Calculated properties

rhombohedral PtAuAg2 (R-3m, No. 166) by EAM (force field) (remark: without LO-TO splitting) → ω_max(Γ) 167 cm⁻¹
monoclinic Zr4Fe2Pt2SbAs3 (C2, No. 5), -3% biaxial strain in the (100) plane by HSE06 → computed band gap 1.57 eV
cubic BaGeBr6 (Fm-3m, No. 225) by PBEsol → mean atomic volume 43.9 Å³/atom
hexagonal Cs4K2SbP (P-6m2, No. 187) by PBEsol → mean atomic volume 44.4 Å³/atom
rhombohedral Rb2K2ZnBi2 (R-3m, No. 166) by PET-OMat-S (machine-learned potential) → G_Hill 5.00 GPa, VRH Young's modulus 12.82 GPa, single-crystal elastic constant C11 18.16 GPa, single-crystal elastic constant C12 5.83 GPa, single-crystal elastic constant C13 4.11 GPa, single-crystal elastic constant C33 23.96 GPa
orthorhombic Ru3In2B2 (Cmmm, No. 65) by r2SCAN → Debye temperature (elastic) 355.6 K
monoclinic CaPdGa (P21/c, No. 14) by r2SCAN → lowest ω_opt(Γ) (< 0 if imaginary) 37.83 cm⁻¹
monoclinic yttrium disulfide (P21/c, No. 14) by r2SCAN (remark: without LO-TO splitting) → ω_max(Γ) 399 cm⁻¹
hexagonal platinum monogermanide (P63/mmc, No. 194) by TASK (remark: doubtful) → average Fermi velocity 9.025 10⁵ m/s
cubic BaPdZn3 (Pm-3m, No. 221), at 4 GPa by r2SCAN → N(E) within ~0.2 eV of E_F 0.450 states/eV per atom
CaLi4P2 (Cmmm) by LDA (remark: doubtful: it includes the strain energy of another functional's geometry) → formation energy -0.66 eV/atom
rhombohedral Ta2W3 (R-3m, No. 166), -3% uniaxial strain along [0001] by MACE-MPA-0 (machine-learned potential) → mean atomic volume 16.7 Å³/atom
orthorhombic TaAu3 (Pmmn, No. 59) by r2SCAN → compression modulus 194 GPa
trigonal LuCu2As2 (P-3m1, No. 164) by MACE-MPA-0 (machine-learned potential) → G_Hill 34.15 GPa, VRH Young's modulus 91.85 GPa, single-crystal elastic constant C11 157.1 GPa, single-crystal elastic constant C12 63.86 GPa, single-crystal elastic constant C13 68.67 GPa, single-crystal elastic constant C33 173.4 GPa
orthorhombic AgHgSI (Pmma, No. 51) by evGW0@r2SCAN → computed band gap 2.49 eV
monoclinic CsAlS2 (C2/c, No. 15) by AM05 → m_h* (harmonic average over directions) 1.976 m₀
MgCdZnSe3 (P63mc), at 1.5 GPa by HSE06 → relative volume variation -2.659 %
PtMn (P4/mmm), +3% biaxial strain in the (100) plane, other dimensions held by MS-PBEl (remark: doubtful: the run may have ended in a false, metastable or unconverged electronic or spin state) → N(E) within ~0.4 eV of E_F 0.425 states/eV per atom
MgGa2SnN4 (Pmm2) by r2SCAN → mean atomic volume 12.7 Å³/atom
tetragonal Ni5In2Sn (I4/mmm, No. 139) by PBEsol → formation energy -0.09 eV/atom
trigonal HfZr3Ti3In (P3m1, No. 156) by r2SCAN → N(E) within ~0.4 eV of E_F 1.019 states/eV per atom
M'-LuTaO4 (P2/c) by r2SCAN → m_e* 1.98 m₀
cubic Ag4TeO4S (P213, No. 198), at 10 GPa by PET-OMat-S (machine-learned potential) → mean atomic volume 14.9 Å³/atom
As3N5 (C2/c), at 10 GPa by PBEsol → m_h* (harmonic average over directions) 0.738 m₀
monoclinic Ag5BiO5 (C2/m, No. 12), +1.6% biaxial strain in the (001) plane by r2SCAN → mean atomic volume 14.8 Å³/atom
monoclinic Co3PdNi4 (C2/m, No. 12), at 5 GPa by EAM (force field) → mean atomic volume 11.3 Å³/atom
cubic ZnRh7 (Fm-3m, No. 225) by HSE06 → formation energy -0.14 eV/atom
monoclinic SnHg2Zn3Te6 (C2, No. 5) by LDA → computed band gap 0.00 eV
rhombohedral Ba2SrLu4O9 (R32, No. 155), at 20 GPa by PBEsol → computed band gap 3.03 eV
rhombohedral RbScTe2 (R-3m, No. 166) by MS1 → m_e* 0.67 m₀
orthorhombic MoRh2Pt (Pmm2, No. 25) by vdW-DF-C09 → N(E) within ~0.2 eV of E_F 1.054 states/eV per atom, average Fermi velocity 3.505 10⁵ m/s
tetragonal AgGaGeSe4 (I-4, No. 82) by PBEsol → Debye temperature (elastic) 217.1 K